formula; space group; system; method; result
ZrVW; Imma; -; r2SCAN; bulk resistivity at room temperature 35 μΩ-cm
BaO (baria); P63/mmc; started as wurtzite; PBEsol+D3(BJ); average volume per atom 24 A^3/atom
orthorhombic bismuth metasilicate; Cmc21; -3% uniaxial strain along [100]; HSE06; calculated lowest direct band-gap energy E_dir 3.840 eV
Cu2GeS3 (copper germanium sulphide); Imm2; +2.4% uniaxial strain along [001]; CHGNet 0.3.0 (machine-learned potential); frequency of the lowest Γ-point optical mode (negative values denote imaginary frequencies) 32.73 cm⁻¹